We ran r2SCAN on the (100) surface of La2CrN4 (Pnma) (ending in La over 2 N, N, Cr and LaN) and found that its filled surface states above valence top is 0.30 eV and its tensile surface stress averaged over directions is 0.6 N/m. We ran r2SCAN+U on β-Ni2As2O7(110) surface (C2/m, No. 12) (terminated by 2 O over Ni) and found that its filled surface states above valence top is 0.40 eV and its tensile surface stress averaged over directions is 2.4 N/m. We ran r2SCAN on cubic TaRuSb(110) surface (F-43m, No. 216) (terminated by TaRuSb over TaRuSb) and found that its filled surface states above valence top is 0.16 eV, its empty surface states below conduction bottom is 0.48 eV and its tensile surface stress averaged over directions is 2.4 N/m. When triclinic SrCo2(AsO4)2(001) surface (P-1, No. 2) (terminated by Sr over 2 O) is calculated with r2SCAN+U, the filled surface states above valence top is 0.16 eV and the tensile surface stress averaged over directions is 0.0 N/m. We ran r2SCAN on tetragonal TiGeO4(112) surface (I-4m2, No. 119) (terminated by 2 O over TiGe) and found that its filled surface states above valence top is 0.13 eV and its tensile surface stress averaged over directions is -3.6 N/m. When the (21-30) surface of Mg3MnH7 (P63/mmc) (ending in half a plane of H over 2 H (out of Mg2H3), Mg2H (out of Mg2H3), half a plane of H and Mg2Mn2) is calculated with r2SCAN, the filled surface states above valence top is 0.41 eV and the tensile surface stress averaged over directions is 0.6 N/m. We ran r2SCAN on the (010) surface of Mg2InSbN4 (Pmn21) (ending in Mg2N2 over InSbN) and found that its filled surface states above valence top is 0.16 eV and its tensile surface stress averaged over directions is -0.5 N/m. We ran r2SCAN on monoclinic Pd(SeO3)2(011) surface (P21/c, No. 14) (terminated by O over Se and O) and found that its filled surface states above valence top is 0.60 eV, its empty surface states below conduction bottom is 0.87 eV and its tensile surface stress averaged over directions is 0.2 N/m.